Sn4TeS7 (space group P3m1), (0001)-plane biaxial strain: +3%, cell clamped out of plane | rVV10 | energy relative to the unstrained structure 17.37 meV atom⁻¹ | ⟨σ_∥⟩ (tension positive) 3.463 GPa
BiTiPb2Se6 (space group R-3), -3% equibiaxial strain in (0001) | SevenNet-l3i5 (machine-learned potential) | energy relative to the unstrained structure 6.021 meV atom⁻¹ | ⟨σ_∥⟩ (tension positive) -1.225 GPa
Sn4Ge2Se3Te3 (space group P2/m), (001)-plane biaxial strain: +1%, cell clamped out of plane | PET-MAD-S 1.6 (machine-learned potential) | energy relative to the unstrained structure 1.759 meV atom⁻¹ | ⟨σ_∥⟩ (tension positive) 0.975 GPa
Ga4CdP4S (space group R3m), +1.5% equibiaxial strain in (10-10) | PET-OMAD-S (machine-learned potential) | energy relative to the unstrained structure 4.313 meV atom⁻¹ | ⟨σ_∥⟩ (tension positive) 2.158 GPa
ZrIn2Se3 (space group P21/m), +2.4% equibiaxial strain in (010) | rev-vdW-DF2 | energy relative to the unstrained structure 5.057 meV atom⁻¹ | ⟨σ_∥⟩ (tension positive) 1.167 GPa
In5As3S3 (space group Pmm2), +2.4% biaxial strain in the (010) plane | PBEsol | energy relative to the unstrained structure 7.006 meV atom⁻¹ | ⟨σ_∥⟩ (tension positive) 1.739 GPa
wurtzite CdS (space group P63mc), +1% biaxial strain in the (10-10) plane | MACE-MPA-0 (machine-learned potential) | energy relative to the unstrained structure 1.131 meV atom⁻¹ | ⟨σ_∥⟩ (tension positive) 0.697 GPa
2H delafossite copper aluminum oxide, sheared by +6.75% between the [1-100] and [0001] axes | r²SCAN | energy relative to the unstrained structure 5.796 meV atom⁻¹ | shearing stress (τ) 2.761 GPa
chalcopyrite CdSnAs2 (space group I-42d), +3% biaxial strain in the (001) plane | sX-LDA | energy relative to the unstrained structure 10.93 meV atom⁻¹ | ⟨σ_∥⟩ (tension positive) 2.004 GPa
hexagonal La2O3 (space group P-3m1), +3.6% shear strain between [11-20] and [1-100] | PET-MAD-S 1.6 (machine-learned potential) | energy relative to the unstrained structure 2.325 meV atom⁻¹ | shearing stress (τ) 1.268 GPa
In2CdCu2Se5 (space group Cm), +1.6% equibiaxial strain in (001) | r²SCAN | energy relative to the unstrained structure 2.614 meV atom⁻¹ | ⟨σ_∥⟩ (tension positive) 1.018 GPa
NaClF (space group I4/mmm), -1.6% equibiaxial strain in (110) | PET-MAD-S 1.6 (machine-learned potential) | energy relative to the unstrained structure 1.712 meV atom⁻¹ | ⟨σ_∥⟩ (tension positive) -1.052 GPa
antiperovskite Ca3SnO (space group Pm-3m), +0.75% biaxial strain in the (110) plane | WC | energy relative to the unstrained structure 1.063 meV atom⁻¹ | ⟨σ_∥⟩ (tension positive) 1.034 GPa
LiAg2TaSe4 (space group I-4), -4.5% uniaxial strain along [100] | SG4 | energy relative to the unstrained structure 3.485 meV atom⁻¹ | tension-positive uniaxial stress -0.932 GPa
β-indium monoselenide (space group P63/mmc), under uniaxial strain of +2% in the [0001] direction | LDA | energy relative to the unstrained structure 1.396 meV atom⁻¹ | tension-positive uniaxial stress 0.734 GPa
MnZr2Mg2 (space group I4/mmm), under uniaxial strain of -3% in the [110] direction | CHGNet 0.3.0 (machine-learned potential) | energy relative to the unstrained structure 2.074 meV atom⁻¹ | tension-positive uniaxial stress -0.896 GPa